Calculated properties

[DFT-r2SCAN] cobalt blue (CoAl2O4), (100) slab: E_surf = 1.7 J m-2
[r²SCAN+rVV10, against HSE06's band edges] Zn3BeTe4 (P-43m), hydrogen interstitial: defect donor level below the conduction band edge = 1.94 eV, EA − EV = 0.83 eV, deepest defect level measured from the nearest band edge = 0.83 eV, formation energy of interstitial H⁺ with the Fermi level at the valence band maximum = 1.35 eV
[r²SCAN+D4] GeSi4As (R-3m): enthalpy of formation = 0.0 eV per atom
[r²SCAN, for its lowest face] GaTiO3F (P42/m): γs = 0.39 J m-2, surface ionization energy = 8.01 eV
[DFT-r2SCAN] LaPaNi2Si2 (P-3m1), (01-12) slab, non-spin-polarized: electron work function = 2.8 eV
[DFT-r2SCAN] Ba2PdGa (P21/m), (10-1) slab: E_surf = 0.5 J m-2
[r²SCAN+rVV10] KSr4Ti2Ta6Ru16Sn8 (I4/mmm): average volume per atom = 20 Å³/atom
[DFT-r2SCAN] CdIn2GeN4 (I-4): shear elastic modulus = 63 GPa, tensile modulus = 166 GPa
[r²SCAN+rVV10] Ga4Sb3As (Pmn21): crystal density = 5.56 g/cm³, energy relative to competing phases = 23 meV atom⁻¹, atomisation energy per atom = 3.18 eV per atom
[DFT-r2SCAN] Ni2Cu2Zn3Ge (Pmmn), (212) surface (remark: on (212), next to Ni): Ea(H2* dissociation, r2SCAN) = 0.06 eV, r2SCAN TS energy for H2 dissociation relative to the gas-phase molecule and clean surface = -0.11 eV
[r²SCAN+D4] Bi5Mo2O11Cl5 (P-1): bulk modulus K = 43 GPa
[r²SCAN+rVV10] MgTaNb2 (P4/nmm), (001) slab: electron work function = 3.4 eV